First-principles data

| compound | symmetry | system | functional | remark | result |
|---|---|---|---|---|---|
| MoVS₄ | Cm | - | HSE06+D3(BJ) | - | calculated band gap 0.00 eV |
| Cd₃SnSe₄ | I4̄2m | - | GGA-PBEsol | - | cell volume per atom 30.2 Å3/atom |
| AsSe₂ | C2/m | sheet, number of layers: 5 | HSE12s | - | ionization potential (IP) 5.40 eV |
| ordered Ta₀.₅Nb₀.₅W₇ | Cmmm | neutral tantalum-on-tungsten antisite defect (site 2 of 6), 32-site supercell, all Δμ = 0 relative to the elemental phases | r²SCAN+SOC | doubtful: it includes the strain energy of another functional's geometry | ΔE_f -0.37 eV |